We ran r2SCAN meta-GGA on a Zn atom (with a share of the trapped electrons; neighbours O at 1.89, 1.89 and 1.93 Å; nearest metal Zn at 2.85 Å; 2.54 Å from the defect) at an O vacancy (charge 0; the missing O was bonded to 1 In and 3 Zn; nearest metals Zn at 1.5 Å, In at 1.9 Å, Zn at 2.3 Å, Zn at 2.5 Å and Zn at 3.7 Å) in amorphous In-Ga-Zn oxide (In:Ga:Zn = 2:1:2) (remark: not checked against measurements; a learned potential made the glass; with the core hole its sign may differ) and found that its Zn 1s BE shift (initial state only) vs. mean Zn BE of the defect-free film is 0.91 eV and its initial-state contribution to the Zn 1s binding energy shift, referenced to the same atom with no defect present is 0.59 eV.
We ran LDA on r²SCAN+rVV10 geometries on an unsupported (100) nanosheet comprising 6 cationic layers of orthorhombic Pca21-ZrO$_2$ (polar axis c, 1×2 cell, bare, doped with 1 Ta for Zr and 1 N for O per 51 Å² cell, dopants in the middle layers) (remark: not checked against measurements; the doped film is only metastable) and found that its energy of solution with monoclinic TaON as reactant and monoclinic ZrO$_2$ as product is 0.682 eV per Ta and its unsigned change in vacuum-level step relative to the undoped film is 0.03 eV.
We ran ωB97X-D3(BJ) on the gas-phase ligand exchange WO(CH3)3Cl + Al(CH3)3 → WO(CH3)4 + Al(CH3)2Cl and found that its W–C internuclear separation for the new bond in the first-listed product is 2.15 angstrom, its MBO(W–C) for the new bond in the first product is 1.01, its Hirshfeld charge of W in the first product is 0.75 e, its Al-Cl distance (new bond, second product) is 2.11 angstrom, its Al–Cl Mayer bond order in the second product (new bond) is 1.14 and its Al Hirshfeld charge (product 2) is 0.58 e.
When an H atom (of a hydroxyl; nearest O at 1.022 and 1.56 Å; its O has Zn at 1.99 Å (which has 4 O), Zn at 2.07 Å (4 O), In at 2.17 Å (5 O)) at interstitial H (charge +1; as a hydroxyl; nearest metals Zn at 2.4 Å, Zn at 2.5 Å, Zn at 2.5 Å, Zn at 2.6 Å and In at 2.7 Å) in amorphous In-Zn-O with In:Zn = 1:5 is calculated with r2SCAN meta-GGA (remark: such values missed their lab check, which had only other elements; a learned potential made the glass), the electric quadrupole coupling constant C_Q of the ²H nucleus is 0.147 MHz and the η (EFG) is 0.05.
We ran rev-vdW-DF2 on an ordered monolayer of the thiol C12H26S (R-SH → RS* + ½ H2, R = dodecyl) on bare Ti(0001) (3.85 molecules per nm², 2 per cell) (remark: not checked against measurements; r2SCAN+rVV10's magnetism here may be an artefact; without spin, though the layer may be magnetic) and found that its SAM formation energy per molecule vs the unfunctionalized surface and gas-phase precursor (negative if exothermic) is -3.80 eV and its area-normalised energy of reaction between the uncoated substrate and the vapour (negative when exothermic) is -14.6 eV/nm².
We ran r2SCAN meta-GGA on a Ga atom (with a share of the trapped electrons; neighbours O at 1.88, 1.90 and 1.91 Å; nearest metal Ga at 2.56 Å; 1.63 Å from the defect) at an O vacancy with one H 2.8 Å away (charge -1; as H on metal; the missing O was bonded to 2 Ga and 2 Zn; the metals nearest to the vacant site are Ga at 1.5 Å, Ga at 1.6 Å, Zn at 2.5 Å, Zn at 2.8 Å and Ga at 3.6 Å) in reduced-density amorphous InGaZnO$_4$ (ρ = 5.24 g cm⁻³) (remark: such values missed their lab check; a learned potential made the glass; metals trap two of the electrons, and in HSE06 such forms are almost never as stable as charge +1) and found that its nuclear quadrupole coupling constant C_Q of ⁷¹Ga is 17.2 MHz and its η (EFG) is 0.29.
We ran HSE06 hybrid DFT on N on O's site next to Na on Mg's site in MgO in Fm-3m (charge +1, spin 1/2, about Cs symmetry, nucleus: O with 6 Mg at 2.09 to 2.17 Å, 2.7 Å from the atom with the most spin, mean of 2 alike) (remark: this charge is never the stable one) and found that its ¹⁷O hyperfine coupling (A$_{xx}$ + A$_{yy}$ + A$_{zz}$)/3 is -4.55 MHz, its anisotropic ¹⁷O hyperfine coupling constant b (A∥ = a + 2b) is -4.80 MHz, its atomic spin population (Voronoi partitioning) is 0.026 electrons, its s-orbital spin population in the atom's PAW sphere is 0.001 electrons and its p contribution to the site's PAW-sphere spin magnetisation is 0.022 electrons.
When a free-standing 2.98 nm thick (100) film of ZrN in Fm-3m (13 atomic layers, 300 K, current along [001]) is calculated with RPBE on rescaled r²SCAN geometries (remark: not checked against measurements), the ballistic conductance per unit width for a Fermi level shift of -0.2 eV is 34.6 G₀/nm, the ballistic conductance per unit width for a Fermi level shift of -0.1 eV is 35.6 G₀/nm, the ballistic conductance per unit width for a Fermi level shift of +0.1 eV is 36.7 G₀/nm and the ballistic conductance per unit width for a Fermi level shift of +0.2 eV is 38.0 G₀/nm.